Calculated properties

Crystal, System, Method, Remark, Result
C on O's site near the interface of amorphous SiO2 on β-Ga2O3(-201), 3.2 Å into the β-Ga2O3 from interface 1, HSE06, one site in one model; includes a wider rearrangement of the stack; an unsure charge correction; its depth differs with its charge; this method missed its lab check, (+6/+4) trap energy level above the β-Ga₂O₃ valence band (E_T − E_V) 2.07 eV
O vacancy with added N near the interface of amorphous Al₂O₃ on β-Ga₂O₃(2̄01), "β-Ga₂O₃, d = 1.1 Å from interface 1", TASK, one site in one model; the same calculation in HSE06 missed its lab check, (+1/0) trap energy level above the β-Ga₂O₃ valence band (E_T − E_V) 0.13 eV; (0/-1) trap energy level above the β-Ga₂O₃ valence band (E_T − E_V) 2.24 eV